DFT results

A Cu substitutional on Pd (CuPd) (next to 8 Pd and 4 Sc) in Pd6HfSc (P4/mmm, no. 123) (1 of 24 replaced) was studied in r2SCAN meta-GGA (remark: doubtful), where its substitution energy equals 0.62 eV.
Within MACE-MPA-0+D3(BJ) (machine-learned potential), a Zn substitutional on Ga (ZnGa) (site 4 of 4) in Al2Ga4P3Sb3 (P3m1, no. 156) (1 of 12 replaced) is found to have a substitution energy of 0.11 eV.
Within PET-MAD-S 1.6 (machine-learned potential), a Hg substitutional on Ag (HgAg) in InCd2AgSe4 (I-42m, no. 121) (1 of 4 replaced) is found to have a substitution energy of 0.27 eV.
Within MACE-MPA-0 (machine-learned potential), a substitutional Se impurity (SeC) in cubic diamond (C) (1 of 54 replaced) is found to have a substitution energy of 9.47 eV.
Within PET-OMat-S+D3(BJ) (machine-learned potential), a Zn substitutional on Al (ZnAl) in Al2Cu2S3Se (C2, no. 5) (1 of 8 replaced) is found to have a substitution energy of 0.93 eV.
An In substitutional on Au (InAu) in AuBaGe (P6_3/mmc, no. 194) (1 of 8 replaced) was studied in r2SCAN meta-GGA (remark: doubtful), where its substitution energy equals -0.05 eV.
In substituting for Hg (site 2 of 2) in SnHg3Se4 (I-42m) (1 in 12) was studied in HSE06 hybrid DFT, where its substitution energy equals 0.01 eV.
A Ni substitutional on Fe (NiFe) in D019 GaFe3 (1 of 18 replaced) was studied in MACE-MPA-0 (machine-learned potential), where its substitution energy equals -0.22 eV.